Simulation summary

According to transition-state theory on RPBE with r2SCAN+rVV10's prefactor, an isolated Mo adatom on W(110) under 1.5% biaxial compressive strain (remark: not checked against measurements) has an adatom hop rate per path along the easy diffusion direction at 25 °C of 0.26 s⁻¹, an adatom hop rate per path along the easy diffusion direction at 100 °C of 100 s⁻¹, an adatom hop rate per path along the easy diffusion direction at 250 °C of 90000 s⁻¹ and an adatom hop rate per path along the easy diffusion direction at 400 °C of 3.9e+06 s⁻¹.

At the HSE06 level, the point defect Ru_Ti in anatase TiO2 (each chemical potential set to the energy per atom of the pure element) (remark: a hybrid suits this metal reservoir poorly; not checked against measurements) shows a formation energy ΔEf with the Fermi level at the center of the bandgap of 6.83 eV, an energetically most favorable charge state, Fermi level halfway between VBM and CBM of 1 e, a ΔEf(q = +4) with the Fermi energy at the VBM of 2.78 eV, a ΔEf(q = +3) with the Fermi energy at the VBM of 3.20 eV, a ΔEf(q = +2) with the Fermi energy at the VBM of 4.08 eV and a ΔEf(q = +1) with the Fermi energy at the VBM of 4.99 eV.